We ran GGA-PBEsol on intermetallic AuAl (Fd-3m, No. 227) (at the lattice parameters of LiAl) and found that its mean distance to the nearest neighbour is 2.737 Å and its mean distance from the Au site to its 8 nearest neighbours is 2.737 Å. We ran GGA-PBE on Al3PAs2 (I-4m2) (-2.25% uniaxial strain along [100], other dimensions held) and found that its mean distance to the nearest neighbour is 2.416 Å, its shortest distance from As to its first shell of neighbours is 2.443 Å and its longest distance from As to its first shell of neighbours is 2.456 Å. When Cs2AgInCl6 double perovskite (Fm-3m) (+2% uniaxial strain along [111], other dimensions held) is calculated with GGA-PBEsol, the mean distance to the nearest neighbour is 2.782 Å, the shortest distance from Ag to its first shell of neighbours is 2.683 Å and the longest distance from Ag to its first shell of neighbours is 2.683 Å. We ran GGA-PBEsol on Ti3Co3Ge2Si (P-6, No. 174) (+3% shear deformation between [11-20] and [1-100]) and found that its mean distance to the nearest neighbour is 2.393 Å, its shortest distance from Co to its first shell of neighbours is 2.274 Å and its longest distance from Co to its first shell of neighbours is 2.724 Å. We ran PBE+D3(BJ) on hafnium tantalum selenide (HfTaSe4) (C2/m, No. 12) ((001)-plane biaxial strain: -3%, cell clamped out of plane) and found that its mean distance to the nearest neighbour is 2.597 Å, its shortest distance from Hf to its first shell of neighbours is 2.625 Å and its longest distance from Hf to its first shell of neighbours is 2.639 Å. When SnSi3Ge4 (Cm) (+1.6% biaxial strain in the (001) plane, other dimensions held) is calculated with GGA-PBE, the mean distance to the nearest neighbour is 2.473 Å, the shortest distance from Si to its first shell of neighbours is 2.427 Å and the longest distance from Si to its first shell of neighbours is 2.531 Å. When aluminum indium gallium nitride (AlIn2Ga3N6) (Cm, No. 8) (under uniaxial strain of +1.5% in the [100] direction, other dimensions fixed) is calculated with GGA-PBE, the mean distance to the nearest neighbour is 1.976 Å, the shortest distance from Ga to its first shell of neighbours is 1.939 Å and the longest distance from Ga to its first shell of neighbours is 2.056 Å. When tungsten rhenium sulfide (WReS4) (P-6m2, No. 187) (at the lattice parameters of TiReS4) is calculated with rev-vdW-DF2, the mean distance to the nearest neighbour is 2.417 Å and the mean distance from the W site to its 6 nearest neighbours is 2.438 Å. When Bi4AsO4I (C2/m, No. 12) (under uniaxial strain of +2.25% in the [100] direction, other dimensions fixed) is calculated with GGA-PBEsol, the mean distance to the nearest neighbour is 2.463 Å, the shortest distance from O to its first shell of neighbours is 2.236 Å and the longest distance from O to its first shell of neighbours is 2.407 Å. We ran r²SCAN on thallium silver selenide (TlAg3Se2) (C2/m, No. 12) ((001)-plane biaxial strain: -2.4%, cell clamped out of plane) and found that its mean distance to the nearest neighbour is 2.734 Å, its shortest distance from Se to its first shell of neighbours is 2.584 Å and its longest distance from Se to its first shell of neighbours is 2.784 Å. We ran DFT-LDA on nickel platinum germanide (Ni4PtGe3) (Pm, No. 6) (at the lattice parameters of Ni4SiGe3) and found that its mean distance to the nearest neighbour is 2.334 Å and its mean distance from the Pt site to its 6 nearest neighbours is 2.488 Å. We ran PBE+D3(BJ) on zinc tin oxide (ZnSnO2) (P4/nmm, No. 129) (at the lattice parameters of CdSnO2) and found that its mean distance to the nearest neighbour is 2.125 Å and its mean distance from the Zn site to its 4 nearest neighbours is 2.069 Å. When Hg6S3SeTe2 (P3m1, No. 156) (at the lattice parameters of Cd6S3SeTe2) is calculated with GGA-PBEsol, the mean distance to the nearest neighbour is 2.592 Å and the mean distance from the Hg site to its 4 nearest neighbours is 2.645 Å. We ran GGA-PBEsol on intermetallic Ru3CoNi4 (P2/m, No. 10) (+2.25% shear deformation between [001] and [010]) and found that its mean distance to the nearest neighbour is 2.503 Å, its shortest distance from Ru to its first shell of neighbours is 2.503 Å and its longest distance from Ru to its first shell of neighbours is 2.592 Å. When hunchunite (Au2Pb) ((110)-plane biaxial strain: +3.6%, cell clamped out of plane) is calculated with r²SCAN, the mean distance to the nearest neighbour is 3.042 Å, the shortest distance from Au to its first shell of neighbours is 2.845 Å and the longest distance from Au to its first shell of neighbours is 2.947 Å. We ran GGA-PBEsol on ordered PbHf0.5Ti0.5O3 (Fm-3m, No. 225) ((001)-plane biaxial strain: +2.25%, cell clamped out of plane) and found that its mean distance to the nearest neighbour is 2.166 Å, its shortest distance from Pb to its first shell of neighbours is 2.869 Å and its longest distance from Pb to its first shell of neighbours is 2.901 Å. We ran GGA-PBEsol on ordered Mg0.5Zn0.5O (P3m1, No. 156) (under uniaxial strain of +2% in the [0001] direction, other dimensions fixed) and found that its mean distance to the nearest neighbour is 1.985 Å, its shortest distance from Mg to its first shell of neighbours is 1.973 Å and its longest distance from Mg to its first shell of neighbours is 2.004 Å. We ran GGA-PBEsol on an isolated sheet of aluminum nitride (AlN) and found that its mean distance to the nearest neighbour is 1.799 Å, its height between the outermost atoms is 0.000 Å, its lattice constant a is 3.116 Å and its mean distance from the Al site to its 3 nearest neighbours is 1.799 Å. When ZrSnGe4Si2O16 (Cm, No. 8) (under uniaxial strain of -2.4% in the [001] direction, other dimensions fixed) is calculated with r²SCAN, the mean distance to the nearest neighbour is 1.842 Å, the shortest distance from Zr to its first shell of neighbours is 1.999 Å and the longest distance from Zr to its first shell of neighbours is 2.097 Å. We ran GGA-PBE on MgZnGeSe4 (C2/m, No. 12) (at the lattice parameters of MgZnSnSe4) and found that its mean distance to the nearest neighbour is 2.496 Å and its mean distance from the Ge site to its 6 nearest neighbours is 2.708 Å. When lanthanum palladium bismuth antimonide (LaPdBiSb) (P4/nmm, No. 129) (at the lattice parameters of LaAgBiSb) is calculated with GGA-PBE, the mean distance to the nearest neighbour is 3.010 Å and the mean distance from the Pd site to its 12 nearest neighbours is 3.125 Å. When intermetallic Au10CdSn (C2, No. 5) ((001)-plane biaxial strain: +1.5%, cell clamped out of plane) is calculated with GGA-PBEsol, the mean distance to the nearest neighbour is 2.861 Å, the shortest distance from Cd to its first shell of neighbours is 2.857 Å and the longest distance from Cd to its first shell of neighbours is 2.993 Å. When ordered Hf0.6Ti0.4N (R-3m, No. 166) (under uniaxial strain of +1% in the [11-20] direction, other dimensions fixed) is calculated with GGA-PBE, the mean distance to the nearest neighbour is 2.206 Å, the shortest distance from Ti to its first shell of neighbours is 2.177 Å and the longest distance from Ti to its first shell of neighbours is 2.210 Å. We ran r²SCAN on cementite-type Ni3C (under uniaxial strain of +3.6% in the [001] direction, other dimensions fixed) and found that its mean distance to the nearest neighbour is 1.939 Å, its shortest distance from Ni to its first shell of neighbours is 1.928 Å and its longest distance from Ni to its first shell of neighbours is 1.993 Å.